Relaxed structures from a DFT study of Al(C2H5)3 adsorbed on Al-terminated Al3Ti(110) precovered with 2.9 CH3CH(CH3)O per nm²

They can include metastable forms and reference structures, such as a clean host or a free molecule. Learned potentials proposed many of the starting structures, and made any amorphous part.

A slab (Al67C18H43O4Ti18), relaxed in rev-vdW-DF2 with the first 48 atoms held:
150
Lattice="10.842 0 0 -2.7105 12.9145 0 0 0 30" pbc="T T F"
Al 1.355 2.152 6
Al 4.066 2.152 6
Al 6.776 2.152 6
Al 9.487 2.152 6
Al -1.355 6.457 6
Al 1.355 6.457 6
Al 4.066 6.457 6
Al 6.776 6.457 6
Al -1.355 10.762 6
Al 1.355 10.762 6
Al 4.066 10.762 6
Al 6.776 10.762 6
Al 0 0 7.355
Ti 2.711 0 7.355
Al 5.421 0 7.355
Ti 8.132 0 7.355
Ti 0 4.305 7.355
Al 2.71 4.305 7.355
Ti 5.421 4.305 7.355
Al 8.132 4.305 7.355
Al 0 8.61 7.355
Ti 2.711 8.61 7.355
Al 5.421 8.61 7.355
Ti 8.131 8.61 7.355
Al 1.355 2.152 8.71
Al 4.066 2.152 8.71
Al 6.776 2.152 8.71
Al 9.487 2.152 8.71
Al -1.355 6.457 8.71
Al 1.355 6.457 8.71
Al 4.066 6.457 8.71
Al 6.776 6.457 8.71
Al -1.355 10.762 8.71
Al 1.355 10.762 8.71
Al 4.066 10.762 8.71
Al 6.776 10.762 8.71
Ti 0 0 10.066
Al 2.711 0 10.066
Ti 5.421 0 10.066
Al 8.132 0 10.066
Al 0 4.305 10.066
Ti 2.71 4.305 10.066
Al 5.421 4.305 10.066
Ti 8.132 4.305 10.066
Ti 0 8.61 10.066
Al 2.711 8.61 10.066
Ti 5.421 8.61 10.066
Al 8.131 8.61 10.066
Al 6.793 2.145 11.416
Al 9.471 2.144 11.419
Al 1.343 2.156 11.415
Al 4.077 2.154 11.403
Al -1.348 6.467 11.414
Al 1.35 6.474 11.424
Al 4.069 6.473 11.435
Al 6.769 6.467 11.402
Al -1.343 10.769 11.413
Al 1.341 10.771 11.411
Al 4.053 10.76 11.411
Al 6.787 10.759 11.413
Ti 2.709 0.033 12.729
Ti 0.007 4.301 12.73
Ti 5.411 4.293 12.719
Ti 5.42 12.858 12.737
Al 0 8.638 12.826
Ti 2.713 8.624 12.757
Ti 8.124 8.603 12.756
Al 8.133 4.283 12.917
Al 5.418 8.62 12.86
Al 5.42 0.003 12.992
Al 10.839 0 12.999
Al 2.71 4.319 13.019
Al 4.049 2.165 14.048
Al 1.361 2.166 14.071
Al 6.695 2.22 14.086
Al 9.553 2.207 14.101
Al 1.39 6.51 14.126
Al 6.798 6.455 14.071
Al 9.456 6.499 14.106
Al -1.434 10.682 14.077
Al 1.419 10.713 14.079
Al 4.073 10.735 14.069
Al 6.761 10.726 14.076
Al 4.049 6.508 14.158
O 8.114 1.95 15.332
O -0.016 10.979 15.322
O -0.015 6.538 15.418
O 5.481 6.521 15.438
H -0.464 12.84 16.126
H 7.607 0.123 16.176
H 10.065 0.403 16.361
H 1.968 12.471 16.399
C 8.013 1.095 16.518
H 1.87 4.25 16.533
H 6.657 7.806 16.545
H 4.314 8.722 16.464
H 0.619 8.971 16.546
C -0.111 11.858 16.498
H 4.327 3.778 16.743
C 5.788 7.145 16.727
H 1.957 7.812 16.66
H 9.065 8.172 16.662
C -0.017 6.929 16.829
H -2.099 11.106 16.945
H 6.065 1.901 17.02
C 9.396 0.872 17.1
H 3.438 2.29 17.091
H 8.725 6.471 17.084
C 0.965 8.061 17.057
C 1.263 12.023 17.119
C -1.424 7.307 17.246
C 4.628 7.984 17.22
H 6.91 5.367 17.292
H 9.83 1.837 17.414
C 3.613 3.32 17.449
H 0.308 6.033 17.383
C 7.048 1.748 17.492
C 2.298 4.108 17.546
H 3.774 7.337 17.471
H 1.665 11.052 17.453
C -1.138 11.278 17.457
C 6.152 6.045 17.713
H 7.431 2.727 17.821
H 2.499 5.135 17.913
H -0.791 10.323 17.878
H 9.333 0.213 17.98
H 5.263 5.447 17.957
H 1.201 12.692 17.993
H 1.061 8.267 18.136
H 4.925 8.526 18.133
H 9.557 4.429 18.158
H -1.451 7.568 18.315
H -1.317 11.977 18.287
H 6.906 1.108 18.378
H 4.118 3.235 18.426
H 6.551 6.478 18.645
Al 0.955 3.248 18.714
H 2.092 0.988 19.119
C -0.822 4.048 19.086
H 9.335 3.272 19.468
C 1.565 1.698 19.782
H -0.033 5.986 19.799
H 10.592 0.487 20.013
C -0.716 5.185 20.125
H 9.15 5.659 20.327
H 2.372 2.093 20.432
C 0.522 0.963 20.637
H -0.336 4.816 21.092
H 0.966 0.169 21.261
H -0.004 1.651 21.317
